Compound & Symmetry & System & Method & Result \\
\hline
FeSbSe & P21/c, monoclinic & - & HSE06 & theoretical minimum vertical band gap 1.532 eV \\
ScTaO4 & P21 & - & HSE06 & theoretical minimum vertical band gap 4.703 eV \\
CH7P7O4 & Pc, monoclinic & - & vdW-DF3-opt1 & theoretical minimum vertical band gap 1.381 eV \\
Ba2HfSSeTe2 & Immm, orthorhombic & +0.8% biaxial strain in the (010) plane & HSE06 & theoretical minimum vertical band gap 0.864 eV; strain energy 1.180 meV/atom; average in-plane normal stress (+ tensile, − compressive) 0.794 GPa \\
CsRbLa2O4 & P-6m2 & -3% uniaxial strain along [1-100], other dimensions held & LDA & theoretical minimum vertical band gap 2.948 eV \\
HfMo4O16Zr & C2, monoclinic & +1% biaxial strain in the (001) plane & GW (G0W0 from r2SCAN) & theoretical minimum vertical band gap 4.687 eV; median energy of optical excitations 8.601 eV \\
GeSc2Te4 & I-4, tetragonal & on the lattice of GeIn2Te4 & WC & theoretical minimum vertical band gap 1.016 eV \\
AgLiMoO4 & I-4, tetragonal & - & HSE06 & theoretical minimum vertical band gap 4.458 eV \\
Cd2Mg2Se3Te & P3m1, trigonal & - & LDA & theoretical minimum vertical band gap 0.453 eV \\
C28H12F4N4O2S2 & P-1, triclinic & at 4 GPa & GW (G0W0 from r2SCAN) & theoretical minimum vertical band gap 1.219 eV \\
SnCdSe2 & P3m1 & - & HSE06 & theoretical minimum vertical band gap 0.669 eV \\
C9H9NO2 & P-1, triclinic & +2.4% biaxial strain in the (001) plane & HSE06+D3 & theoretical minimum vertical band gap 4.155 eV; strain energy 0.304 meV/atom; average in-plane normal stress (+ tensile, − compressive) 0.461 GPa \\
Ca4Hf3O10 & I4/mmm, tetragonal & on the lattice of Sr4Hf3O10 & PBE0 & theoretical minimum vertical band gap 6.187 eV \\
AlF10GaNa4 & C2/m, monoclinic & +3.6% shear strain between [100] and [010] & r²SCAN & theoretical minimum vertical band gap 6.809 eV \\
Ag4F2S & I4/mmm, tetragonal & - & HSE06+D3 & theoretical minimum vertical band gap 3.519 eV \\
Pb4SSe4Sr & Immm, orthorhombic & - & AK13 & theoretical minimum vertical band gap 1.944 eV \\
C6H2Br2N2O & P212121 & at 1 GPa & HSE06+D3 & theoretical minimum vertical band gap 2.907 eV \\
Cu4P3Te4 & P-1, triclinic & - & M08-SO & theoretical minimum vertical band gap 3.276 eV \\
Mg3Se5TeZn3 & P3m1, trigonal & - & mBJ & theoretical minimum vertical band gap 2.072 eV \\
HgS2Zn & P21/m, monoclinic & - & HSE06 & theoretical minimum vertical band gap 1.776 eV; harmonic mean of the directional hole effective masses 0.402 m_0 \\
Ag3Te4V & P-43m, cubic & - & HSE06 & theoretical minimum vertical band gap 1.477 eV; harmonic mean of the directional hole effective masses 0.478 m_0 \\
O6SnSrZr2 & R3, rhombohedral & - & evGW0@r2SCAN & theoretical minimum vertical band gap 4.584 eV \\
Cu2SiS2Te & Imm2 & on the lattice of Cu2GeS2Te & evGW@r2SCAN & theoretical minimum vertical band gap 1.509 eV \\
BaO6PbSn2 & Amm2, orthorhombic & +1% biaxial strain in the (001) plane, other dimensions held & r²SCAN & theoretical minimum vertical band gap 1.774 eV \\